| crystal | space group | theory | result |
|---|---|---|---|
| Na$_2$TiV$_2$O$_6$ | C2/m, monoclinic | r2SCAN+U | n-type DOS effective mass 2.9 m₀; effective conduction band density of states (300 K) 1.3e+20 cm^-3; ΔE to next CB (same spin) 0.50 eV; hole mass 5.0 m₀; density-of-states mass m$_d$* for holes 5.3 m₀; N$_v$ at 300 K 3.1e+20 cm^-3 |
| C$_8$H$_{18}$N$_2$NiO$_6$ | P2$_1$, monoclinic | r2SCAN+rVV10 | n-type DOS effective mass 11 m₀; effective conduction band density of states (300 K) 8.7e+20 cm^-3; ΔE to next CB (same spin) 0.00 eV; absolute energy difference between the majority- and minority-spin conduction band edges 0.95 eV; hole mass 17 m₀; density-of-states mass m$_d$* for holes 6.7 m₀ |
| Cs$_2$LiGeBr$_5$ | Cmc2$_1$, orthorhombic | r2SCAN+rVV10 | n-type DOS effective mass 2.0 m₀; effective conduction band density of states (300 K) 7e+19 cm^-3; energy separation between the two lowest conduction bands 0.00 eV; hole mass 2.3 m₀; density-of-states mass m$_d$* for holes 3.7 m₀; N$_v$ at 300 K 1.8e+20 cm^-3 |
| Bi$_4$FeAl$_7$O$_{18}$ | P2, monoclinic | r2SCAN+U | n-type DOS effective mass 26 m₀; effective conduction band density of states (300 K) 3.3e+21 cm^-3; ΔE to next CB (same spin) 0.00 eV; hole mass 39 m₀; density-of-states mass m$_d$* for holes 15 m₀; N$_v$ at 300 K 1.5e+21 cm^-3 |
| C11H15CuN3O5 | P-1 | r2SCAN+rVV10 | n-type DOS effective mass 16 m₀; effective conduction band density of states (300 K) 1.5e+21 cm^-3; ΔE to next CB (same spin) 0.00 eV; absolute energy difference between the majority- and minority-spin conduction band edges 0.76 eV; hole mass 28 m₀; density-of-states mass m$_d$* for holes 12 m₀ |
| Li$_3$AgAt$_4$ | I$\bar{4}$2m, tetragonal | r2SCAN+rVV10 | n-type DOS effective mass 0.24 m₀; effective conduction band density of states (300 K) 2.9e+18 cm^-3; energy separation between the two lowest conduction bands 1.24 eV; hole mass 1.3 m₀; density-of-states mass m$_d$* for holes 3.1 m₀; N$_v$ at 300 K 1.4e+20 cm^-3 |
| MgWTe$_3$O$_{12}$ | P2, monoclinic | DFT (r2SCAN) | n-type DOS effective mass 0.95 m₀; effective conduction band density of states (300 K) 2.3e+19 cm^-3; energy separation between the two lowest conduction bands 0.80 eV; hole mass 4.3 m₀; density-of-states mass m$_d$* for holes 5.8 m₀; N$_v$ at 300 K 3.5e+20 cm^-3 |
| Cs2Li2NpTe4 | C2/m | r2SCAN+rVV10 | n-type DOS effective mass 7.6 m₀; effective conduction band density of states (300 K) 5.3e+20 cm^-3; ΔE to next CB (same spin) 0.00 eV; hole mass 1.8 m₀; density-of-states mass m$_d$* for holes 2.2 m₀; N$_v$ at 300 K 8.5e+19 cm^-3 |